First-principles data

MnTl$_2$Br$_2$Cl$_4$ (I4/mmm); r2SCANh; calculated bandgap energy: 1.1 eV
Ni$_3$N (P6$_3$22); DFT-PBEsol; DOS within ~0.4 eV of E$_F$: 0.703 states/eV per atom
ZrTiN2 (I41/amd); DFT (LDA) (remark: doubtful: it includes the strain energy of another functional's geometry); formation energy from the elements: -2.1 eV atom⁻¹
Cd$_3$ZnMg$_4$Te$_8$ (C2); DFT-HSE06; theoretical density: 4.690 g/cm^3; avg. NN distance r$_{NN}$: 2.762 angstrom; lattice constant a: 9.127 angstrom; length of lattice vector b: 12.93 angstrom; c lattice constant: 9.128 angstrom; cell angle beta (conventional cell): 90.00 degrees
Co$_3$ZrSc$_2$ (P4/mmm); DFT-PBEsol; stiffness matrix element C13: 81.15 GPa; stiffness matrix element C33: 224.6 GPa; stiffness matrix element C44: 54.11 GPa; largest atomic spin magnetic moment: 0.493 Bohr magnetons; Poisson's ratio (Hill): 0.303; longitudinal wave velocity of the polycrystalline aggregate: 5.664 km s⁻¹
ZnHg$_4$Se$_2$Te$_3$ (Imm2); Stillinger-Weber (force field); G$_{VRH}$: 17.02 GPa; VRH Young's modulus: 45.69 GPa; Poisson's ratio (Hill): 0.342; longitudinal wave velocity of the polycrystalline aggregate: 3.029 km s⁻¹; S-wave velocity of the polycrystalline material: 1.484 km s⁻¹; Debye temperature from elastic constants: 159.2 K
tetragonal IrV, substitutional arsenic impurity at the vanadium site, 1 of 16 replaced; DFT-r2SCAN; lattice constant a: 2.741 angstrom; c lattice constant: 3.649 angstrom; avg. dopant–NN distance (12 neighbors): 2.738 angstrom; per-atom volume change ΔV/V$_0$: 0.494 %
Cu$_3$PdLa$_2$As$_4$ (C222), substitutional gold impurity at the copper site (4-fold site), 1 of 9 replaced; DFT-r2SCAN; substitutional energy: 0.2 eV